crystal; space group; case; functional; result; experiment
ScAlO3; R32; Mg substituting for Al, 25% Mg; PBEsol; "a-axis lattice constant 5.114 Å; lattice constant c 13.68 Å; average distance from the dopant site to its 6 nearest neighbors 2.105 Å; per-atom volume change ΔV/V0 2.682 %"; -
ordered TaW₀.₅Mo₀.₅Si₄; Cmm2; Nb_Ta (site 1 of 2), 16.7% Nb doping; r²SCAN; "a-axis lattice constant 4.590 Å; cell length b 7.971 Å; lattice constant c 9.159 Å; average distance from the dopant site to its 10 nearest neighbors 2.655 Å; per-atom volume change ΔV/V0 0.028 %"; -
ordered Ge₀.₂₅Si₀.₇₅; Cm; B_Si (site 2 of 9), 2.78% B doping; PBEsol; "a-axis lattice constant 20.07 Å; cell length b 3.859 Å; lattice constant c 6.688 Å; average distance from the dopant site to its 4 nearest neighbors 2.080 Å; per-atom volume change ΔV/V0 -1.979 %"; -
LiF; Fm-3m; -; r²SCAN; "a-axis lattice constant 3.990 Å; D_calc 2.712 g/cm3; ⟨dNN⟩ 1.995 Å; minimum atomic pair distance r_min 1.995 Å"; a = 4.02 Å (sodium chloride structure, 298 K), density 2.639 g/cm³ (298 K, given as specific gravity)
WMoS3Te; P3m1; P substituting for S (site 1 of 3), 1 in 12; r²SCAN+D3(BJ); "a-axis lattice constant 3.266 Å; lattice constant c 12.60 Å; average distance from the dopant site to its 3 nearest neighbors 2.436 Å; per-atom volume change ΔV/V0 -0.730 %"; -
shandite-type Pd₃Pb₂S₂; -; As_Pb (6-fold site), 25% As doping; PBEsol; "a-axis lattice constant 5.978 Å; lattice constant c 13.29 Å; average distance from the dopant site to its 6 nearest neighbors 2.629 Å; per-atom volume change ΔV/V0 -2.589 %"; -
HfSSe; P3m1; Br_S, 1/9 substitution; PBE+D3(BJ); "a-axis lattice constant 3.652 Å; lattice constant c 5.998 Å; average distance from the dopant site to its 3 nearest neighbors 2.784 Å; per-atom volume change ΔV/V0 0.963 %"; -
Fe₇Co₅Ni₂; Cmmm; -; PBE; "a-axis lattice constant 4.018 Å; cell length b 28.13 Å; lattice constant c 2.858 Å; D_calc 8.255 g/cm3; ⟨dNN⟩ 2.456 Å; mean nearest-neighbour (NN) distance of nickel for a coordination number of 14 2.633 Å"; -
SnSi₂O₆; C2; -; PBEsol; "a-axis lattice constant 9.197 Å; cell length b 4.870 Å; lattice constant c 5.687 Å; D_calc 3.532 g/cm3; ⟨dNN⟩ 1.662 Å; mean nearest-neighbour (NN) distance of tin for a coordination number of 4 1.938 Å"; -
YScTa₂O₈; P2; -; PBEsol; "a-axis lattice constant 4.961 Å; cell length b 5.651 Å; lattice constant c 5.178 Å; D_calc 7.149 g/cm3; ⟨dNN⟩ 1.965 Å; β (conventional cell) 93.41 deg"; -
ordered CdS₀.₂₅Se₀.₂₅Te₀.₅; R3m; Br_Te (site 2 of 2), 1/8 substitution; PBE; "a-axis lattice constant 4.492 Å; lattice constant c 44.27 Å; average distance from the dopant site to its 4 nearest neighbors 2.964 Å; per-atom volume change ΔV/V0 0.884 %"; -
ordered In₀.₈Ga₀.₂As; R3m; -; PBEsol; "a-axis lattice constant 4.249 Å; lattice constant c 52.08 Å; D_calc 5.527 g/cm3; ⟨dNN⟩ 2.579 Å; minimum atomic pair distance r_min 2.455 Å"; -
ordered Rb₀.₅Na₀.₅F; R3̄m; -; r²SCAN; "a-axis lattice constant 3.563 Å; lattice constant c 18.21 Å"; -
ordered W₀.₅Mo₀.₅O₂; P6̄m2; -; PBE+D3(BJ); "a-axis lattice constant 2.823 Å; lattice constant c 9.998 Å"; -
cubic BN; -; -; PBEsol; "a-axis lattice constant 3.607 Å; D_calc 3.511 g/cm3; ⟨dNN⟩ 1.562 Å; mean nearest-neighbour (NN) distance of nitrogen for a coordination number of 4 1.562 Å"; a = 3.615 Å (zinc blende, high-pressure form), density 3.49 g/cm³ (zincblende, ceramic, sintered compact)
CuAu-I Ga₀.₅Al₀.₅As; -; C_As, 1/16 substitution; LDA; "a-axis lattice constant 3.919 Å; lattice constant c 5.541 Å; average distance from the dopant site to its 4 nearest neighbors 1.990 Å; per-atom volume change ΔV/V0 -3.945 %"; -
Cd3Hg2Se2Te3; R3m; P substituting for Te (next to 3 Cd and 1 Hg), 11.1% P; r²SCAN; "a-axis lattice constant 4.489 Å; lattice constant c 55.12 Å; average distance from the dopant site to its 4 nearest neighbors 2.488 Å; per-atom volume change ΔV/V0 -2.545 %"; -
ordered Na₀.₅Li₀.₅ScTe₂; P4/mmm; -; PBE; "a-axis lattice constant 6.020 Å; lattice constant c 5.844 Å"; -
B2 AuZn; Pm3̄m; In_Au, 6.25% In doping; r²SCAN; "a-axis lattice constant 3.164 Å; average distance from the dopant site to its 8 nearest neighbors 2.850 Å; per-atom volume change ΔV/V0 1.197 %"; -
BaIn₄Si₃; P4/mmm; -; PBE; "a-axis lattice constant 4.758 Å; lattice constant c 9.287 Å"; -
wurtzite AlP; P63mc; Sn substituting for Al, 1 in 18; PBEsol; "a-axis lattice constant 3.891 Å; lattice constant c 6.318 Å; average distance from the dopant site to its 4 nearest neighbors 2.539 Å; per-atom volume change ΔV/V0 1.161 %"; -
ZrSnS₄; P2/m; As_S (next to 1 Sn and 2 Zr), 1/16 substitution; PBE+D3(BJ); "a-axis lattice constant 5.637 Å; cell length b 3.646 Å; lattice constant c 6.475 Å; average distance from the dopant site to its 3 nearest neighbors 2.843 Å; per-atom volume change ΔV/V0 -0.544 %"; -
SrPbHf₂O₆; I4̄2m; vanadium substituting for Hf, 1/8 substitution; PBEsol; "a-axis lattice constant 5.692 Å; lattice constant c 8.242 Å; average distance from the dopant site to its 6 nearest neighbors 1.961 Å; per-atom volume change ΔV/V0 -1.974 %"; -
Mo2S3Se; P-3m1; Bi substituting for Se, 1 in 6; r²SCAN+D3(BJ); "a-axis lattice constant 3.200 Å; lattice constant c 25.28 Å; average distance from the dopant site to its 3 nearest neighbors 2.888 Å; per-atom volume change ΔV/V0 1.078 %"; -